RhZnGa4 [I4/mcm, #140] by DFT (r2SCAN) → electrons per atom (filled shells, Rh 4d) 8.4, band centre from the Fermi level (filled shells, Rh 4d) -2.90 eV, electrons per atom (filled shells, Zn 3d) 9.9, band centre from the Fermi level (filled shells, Zn 3d) -7.58 eV, electrons per atom (filled shells, Ga 4s) 1.2, band centre from the Fermi level (filled shells, Ga 4s) -6.04 eV
Ca2NbPt4Ge3 [P-4m2, #115] by DFT (r2SCAN) → electrons per atom (filled shells, Ge 4p) 3.2, band centre from the Fermi level (filled shells, Ge 4p) -3.85 eV
Sr2BiAlO6 [P2_1/c, #14] by DFT (r2SCAN) → electrons per atom (filled shells, Bi 6s) 0.9, band centre from the valence band top (filled shells, Bi 6s) -9.04 eV, electrons per atom (filled shells, Bi 6p) 1.1, band centre from the valence band top (filled shells, Bi 6p) -4.32 eV, electrons per atom (filled shells, Al 3p) 0.7, band centre from the valence band top (filled shells, Al 3p) -3.58 eV
C28H34N8O4Se2 [P-1, #2] by r2SCAN+rVV10 → electrons per atom (filled shells, N 2p) 3.4, band centre from the valence band top (filled shells, N 2p) -5.37 eV, electrons per atom (filled shells, Se 4p) 3.8, band centre from the valence band top (filled shells, Se 4p) -2.51 eV
CaMg2Cu2Ge2 [R-3m, #166] by DFT (r2SCAN) → electrons per atom (filled shells, Cu 3d) 9.8, band centre from the Fermi level (filled shells, Cu 3d) -3.44 eV, electrons per atom (filled shells, Ge 4s) 1.6, band centre from the Fermi level (filled shells, Ge 4s) -9.06 eV, electrons per atom (filled shells, Ge 4p) 4.2, band centre from the Fermi level (filled shells, Ge 4p) -2.96 eV
KLiPaTe3 [Cmcm, #63] by r2SCAN+rVV10 → electrons per atom (filled shells, K 3p) 6.0, band centre from the valence band top (filled shells, K 3p) -14.44 eV, electrons per atom (filled shells, Pa 6d) 2.5, electrons per atom (filled shells, Pa 5f) 1.8, band centre from the valence band top (filled shells, Pa 5f) -0.70 eV, electrons per atom (filled shells, Te 5s) 1.7
Y2Ir3AlSi4 [P-4m2, #115] by DFT (r2SCAN) → electrons per atom (filled shells, Y 4d) 2.1, band centre from the Fermi level (filled shells, Y 4d) -2.84 eV, electrons per atom (filled shells, Ir 5d) 8.2, band centre from the Fermi level (filled shells, Ir 5d) -3.40 eV, electrons per atom (filled shells, Al 3p) 2.2, band centre from the Fermi level (filled shells, Al 3p) -4.68 eV
FePt12Sn3 [P4/mmm, #123] by DFT (r2SCAN) → electrons per atom (filled shells, Sn 5p) 2.5, band centre from the Fermi level (filled shells, Sn 5p) -5.43 eV
Pt2PdSn [P4/mmm] by DFT (r2SCAN) → electrons per atom (filled shells, Pt 5d) 9.1, band centre from the Fermi level (filled shells, Pt 5d) -3.28 eV, electrons per atom (filled shells, Pd 4d) 9.3, band centre from the Fermi level (filled shells, Pd 4d) -3.06 eV, electrons per atom (filled shells, Sn 5s) 1.4, band centre from the Fermi level (filled shells, Sn 5s) -7.98 eV
TiTaWRh [F-43m, #216] by DFT (r2SCAN) → electrons per atom (filled shells, Ti 3d) 2.8, band centre from the Fermi level (filled shells, Ti 3d) -2.26 eV, electrons per atom (filled shells, Ta 5d) 3.9, band centre from the Fermi level (filled shells, Ta 5d) -2.90 eV, electrons per atom (filled shells, W 5d) 5.3, band centre from the Fermi level (filled shells, W 5d) -2.13 eV
Sn3Bi [P4/mmm] by r2SCAN+rVV10 → electrons per atom (filled shells, Sn 5s) 1.6, band centre from the Fermi level (filled shells, Sn 5s) -6.90 eV, electrons per atom (filled shells, Sn 5p) 2.4, band centre from the Fermi level (filled shells, Sn 5p) -2.89 eV, electrons per atom (filled shells, Bi 6s) 1.8, band centre from the Fermi level (filled shells, Bi 6s) -10.92 eV
La2NiAuC [P4/mmm, #123] by DFT (r2SCAN) → electrons per atom (filled shells, La 5d) 2.1, band centre from the Fermi level (filled shells, La 5d) -2.57 eV, electrons per atom (filled shells, La 4f) 0.2, band centre from the Fermi level (filled shells, La 4f) -2.24 eV, electrons per atom (filled shells, Ni 3d) 8.7, band centre from the Fermi level (filled shells, Ni 3d) -2.46 eV